Crystal & Space group & Case & lab value & Theory & Remark & Result \\
\hline
Ag2SbBS4 & Pmn21 & - & - & HSE06 & - & computed widest gap in the density of states around EF 1.917 eV; computed energy separation between the highest filled and lowest empty states 1.917 eV \\
Si5GeSn4 & I-4m2 & - & - & HISS & - & computed widest gap in the density of states around EF 1.008 eV; computed energy separation between the highest filled and lowest empty states 1.008 eV \\
wadsleyite (Mg2SiO4) & Imma & Mo substituting for Mg (site 2 of 3), 1 in 16 & undoped Mg2SiO4 (forsterite, Pnma): band gap = 8.7 eV (300 K, normal-incidence specular reflectance) & DD-r²SCANH & doubtful & computed widest gap in the density of states around EF 3.970 eV \\
Ca2ZnTeO6 & R3 & Sb substituting for Ca (site 1 of 2), 1 in 6 & - & r2SCAN & - & computed widest gap in the density of states around EF 1.269 eV; computed energy separation between the highest filled and lowest empty states 0.000 eV \\
AlIn6As6Sb & R3m & phosphorus-for-arsenic substitution (P_As) (site 6 of 6), doped with 16.7% phosphorus & - & r²SCAN0 & - & computed widest gap in the density of states around EF 1.047 eV; computed energy separation between the highest filled and lowest empty states 1.047 eV \\
chalcopyrite AlCuSe2 & - & - & band gap = 2.7 eV (chalcopyrite, 298 K) & r²SCAN50 & - & computed widest gap in the density of states around EF 5.211 eV; computed energy separation between the highest filled and lowest empty states 5.211 eV \\
RbKAgP & Amm2 & Na substituting for Rb, 1 in 8 & - & HSE06 & - & computed widest gap in the density of states around EF 1.762 eV; computed energy separation between the highest filled and lowest empty states 1.762 eV \\
Sn2Sr3O7 & Cmcm & - & - & HSE06 & - & computed widest gap in the density of states around EF 4.139 eV; computed energy separation between the highest filled and lowest empty states 4.139 eV \\